DFT results

rev-vdW-DF2 gives the band of the Si-H stretch of SiH bonded to three Si (4 modes per cell) at the reacting site after the step BCl3(g) → BCl2* + Cl* (at two bonded surface atoms (bare Si and bare Si)) on Si(110) with adsorbed H covering the rest of the surface (cell area 1.3 nm²) (remark: not checked against measurements; the product may have lower forms) an IR intensity per cell from the dynamic dipole normal to the surface of 17 km/mol.
GGA-PBEsol gives the band of the Ga-O stretch of OH bonded to Ga (mixed with the bend of OH bonded to two Zn; the lower in wavenumber of 2 such; 2 modes per cell) at the reacting site before the step O-H* + AlMe3 → O-AlMe2* + CH4 on amorphous InGaZnO4 surface model (OH coverage = 6.9 nm⁻²) (cell area 1.2 nm²) (remark: not checked against measurements; one small patch, and a learned potential made the glass; rough, from few k-points) an absolute IR intensity A per cell (E ∥ surface, both directions summed) of 14 km/mol.
rev-vdW-DF2 predicts that the band of the bend of OH bonded to Ru and Si (one mode per cell) at the reacting site before the step O-Ru(C5H5)* + HCOOH → O-Ru(O2CH)* + CpH (earlier: RuCp2 binds at O-H and loses Cp as CpH) on α-cristobalite SiO2(101) slab bearing 4.9 single silanols (≡Si-OH) per square nanometer of surface (cell area 1.6 nm²) (remark: not checked against measurements) has an IR intensity per cell from the dynamic dipole normal to the surface of 0.5 km/mol.
GGA-PBEsol predicts that the band of the Si-O stretch of O bonded to two Al and Si (mixed with the bend of OH bonded to two Al; skeletal bend at Si bonded to three C and O; one mode per cell) at the reacting site before the step O-SiMe3* + TiCl4 → O-TiCl3* + SiMe3Cl (earlier: SiMe3(NMe2) binds at O-H and loses NMe2 as HNMe2) on hydroxylated α-Al2O3(0001) (15.3 bridging OH/nm²) (cell area 1.4 nm²) (remark: not checked against measurements) has an IR intensity per cell from the dynamic dipole normal to the surface of 86 km/mol.
r²SCAN+rVV10 gives the band of the bend of GeH bonded to B and two Ge (mixed with the rock of BH2 bonded to two Ge; the higher in wavenumber of 2 such; one mode per cell) at the reacting site after the step BH3(g) → BH2* + H* (at the two atoms of one dimer (bare Ge and bare Ge)) on clean Ge(001)-2×1 (2.6 nm² cell) (remark: not checked against measurements; other bonds also changed, which the equation doesn't show; the product may have lower forms) an IR intensity per cell from the dynamic dipole normal to the surface of 0.0 km/mol.
r²SCAN+rVV10 predicts that the band of the antisymmetric C-H stretch of CH2 bonded to C and Ir (one mode per cell) at the reacting site after the step ZnEt* → Zn* + Et* (earlier: ZnEt2 dissociates at its bond to Et) on Ir(111) with no preadsorbed species (cell area 1.0 nm²) (remark: not checked against measurements; noisy force constants; the product may have lower forms) has an IR intensity per cell from the dynamic dipole normal to the surface of 0.0 km/mol.
r²SCAN+rVV10 predicts that the band of the antisymmetric Hf-O stretch of O bonded to three Hf and Mo (mixed with the Hf-O stretch of O bonded to Hf and Mo; Mo-O stretch of O bonded to three Hf and Mo; one mode per cell) at the reacting site before the step O-MoO2Cl* + H2O → O-MoO2(OH)* + HCl (earlier: MoO2Cl2 binds at O-H and loses Cl as HCl) on hydroxylated (-111) face of monoclinic-phase HfO2 with singly coordinated OH at 2.3 nm⁻² and bridging OH at 2.3 nm⁻² (cell area 1.3 nm²) (remark: not checked against measurements; less sure, as it couples to atoms that were held) has an IR intensity per cell from the dynamic dipole normal to the surface of 0.0 km/mol.
rev-vdW-DF2 gives the band of the skeletal bend at C bonded to Mo and O (mixed with the skeletal bend at Mo bonded to five C and four Cu; the 2nd highest in wavenumber of 3 such; 4 modes per cell) at the reacting site after the step Mo(CO)6 → Mo(CO)5* + CO* on bare Cu(111) (0.9 nm² cell) (remark: not checked against measurements; the product may have lower forms) an IR intensity per cell from the dynamic dipole normal to the surface of 4.2 km/mol.
r²SCAN+rVV10 gives the band of the antisymmetric N-H stretch of hydrogen-bonded NH2 bonded to Si (one mode per cell) at the reacting site after the step N-H* + Ru(EtCp)(dmpd) → N-Ru(EtCp)* + Hdmpd (dmpd = 2,4-dimethylpentadienyl) on (0001) face of beta-Si3N4 carrying 6.0 NH2 sites and 6.0 NH sites per nm² (cell area 1.5 nm²) (remark: not checked against measurements; the product may have lower forms) an IR intensity per cell from the dynamic dipole normal to the surface of 16 km/mol.
rev-vdW-DF2 gives the band of the up-and-down vibration of H bonded to three Mo (mixed with the in-plane vibration of H bonded to three Mo; one mode per cell) at the reacting site before the step OMe* + H* → MeOH (earlier: MeOH dissociates at a bond to H) on bare Mo(110) (1.1 nm² cell) (remark: not checked against measurements) an IR intensity per cell from the dynamic dipole normal to the surface of 0.5 km/mol.
r²SCAN+rVV10 gives the band of the rock of CH3 bonded to Ru and Si (mixed with the rock of CH3 bonded to Si; the 3rd highest in wavenumber of 3 such; 3 modes per cell) at the reacting site after the step SiHMe3 → SiMe3* + H* on Ru(0001) with no preadsorbed species (cell area 1.0 nm²) (remark: not checked against measurements; the product may have lower forms) an IR intensity per cell from the dynamic dipole normal to the surface of 5.9 km/mol.
r²SCAN+rVV10 predicts that the band of the C-C stretch of CH bonded to two C and Rh (mixed with the bend of CH bonded to two C and Rh; skeletal bend at CH bonded to two C and Rh; the 3rd highest in wavenumber of 3 such; one mode per cell) at the reacting site after the step RuCp2 → Ru(C5H5)* + C5H5* on Rh(111) with no preadsorbed species (cell area 1.0 nm²) (remark: not checked against measurements; the product may have lower forms) has an IR intensity per cell from the dynamic dipole normal to the surface of 0.1 km/mol.